According to r2SCAN, the (001) surface of Rh2Sn [Pnma, no. 62] (Rh-terminated, with Sn beneath) has a specific surface energy of 1.64 J/m2.
At the r2SCAN level, the (103) surface of BaIr2B2 [I4/mmm, no. 139] (Ir-terminated, with B beneath) shows a specific surface energy of 1.36 J/m2.
At the r2SCAN level, the (100) surface of Pt2ZrIn [Fm-3m, no. 225] (terminated by a half layer of Pt, with ZrIn beneath) shows a specific surface energy of 1.68 J/m2.
According to r2SCAN, the (103) surface of ThAu2Si2 [I4/mmm] (ending in Au over Si) has a specific surface energy of 0.82 J/m2.
According to r²SCAN+rVV10, the (100) surface of NaCdSb [Pnma, no. 62] (Na-terminated, with Cd beneath) has a specific surface energy of 0.45 J/m2.
According to r2SCAN, the (0001) surface of Ba3CaRu2O9 [P6_3/mmc, no. 194] (terminated by a half layer of Ca, with 3 O beneath) has a specific surface energy of 1.07 J/m2.
According to r2SCAN, the (01-12) surface of GdNi3 [R-3m] (ending in 3 Ni over Gd) has a specific surface energy of 1.77 J/m2.
According to r2SCAN, the (111) surface of Ba2CaTeO6 [Fm-3m, no. 225] (terminated by a half layer of Ca, with Ba beneath) has a specific surface energy of 1.22 J/m2.
According to r2SCAN, the (001) surface of NdRu2Ge2 [I4/mmm, no. 139] (terminated by a half layer of Nd, with Ge beneath) has a specific surface energy of 1.25 J/m2.
At the r2SCAN level, the (0001) surface of Y2Co3Ni [R-3m, no. 166] (terminated by a half layer of Ni, with Y beneath) shows a specific surface energy of 1.43 J/m2.
According to r2SCAN, the (100) surface of Ag2SbBS4 [Pmn2_1, no. 31] (terminated by a half layer of Ag, with S, SbBS2, S, 2 Ag and S beneath) has a specific surface energy of 0.49 J/m2.
At the r2SCAN level, the (010) surface of CaZnO2 [Pna21] (ending in O over CaZn, O and CaZnO) shows a specific surface energy of 0.98 J/m2.
According to r2SCAN, the (110) surface of Y6In2N [Fm-3m, no. 225] (terminated by 2 Y, with Y2In2N beneath) has a specific surface energy of 1.20 J/m2.
According to r2SCAN, the (100) surface of SrGa2O4 [P21/c] (ending in O over O and Ga) has a specific surface energy of 0.97 J/m2.
At the r2SCAN level, the (11-20) surface of SrAs2O6 [P-31m, no. 162] (terminated by 2 O, with O beneath) shows a specific surface energy of 0.92 J/m2.
According to r2SCAN, the (11-20) surface of La4Ge3S12 [R3c, no. 161] (terminated by S (out of LaS2), with LaS (out of LaS2) and GeS beneath) has a specific surface energy of 0.49 J/m2.